First-principles data

According to SevenNet-l3i5 (machine-learned potential), TiSiO4 (Pmma, no. 51) has an enthalpy of formation of -2.89 eV per atom.